near-interfacial V_O in an amorphous HfO₂/InGa₃Zn₂O₈ bilayer, both layers amorphous, 6.3 Å from interface 2 in a-InGa₃Zn₂O₈, coordinated by 3 Ga and 1 Zn by HSE06 (remark: one site in one model; shallow levels aren't counted; a nearby site is lower; a lower state of another sort isn't counted; a lower structure may be missing) -> stable charge with the Fermi level at the VBM of amorphous InGa3Zn2O8 2 e, stable charge with the Fermi level at the CBM of amorphous InGa3Zn2O8 0.00 e
W on Ga's site near the interface of amorphous Al2O3 on amorphous InGa3Zn2O8, 0.6 Å into the amorphous InGa3Zn2O8 from interface 1 by TASK (remark: one site in one model; shallow levels aren't counted; includes a wider rearrangement of the stack) -> stable charge with the Fermi level at the VBM of amorphous InGa3Zn2O8 3 e, stable charge with the Fermi level at the CBM of amorphous InGa3Zn2O8 1 e